DFT results

compound & space group & theory & mismatch between the occupied parts of the Pt d band and the copper d band [eV] \\
\hline
tetragonal AcPtSi & I4$_{1}$md, No. 109 & DFT-r2SCAN & 0.45 \\
hexagonal Ac$_{3}$Pt$_{4}$Si & P-6, No. 174 & DFT-r2SCAN & 0.26 \\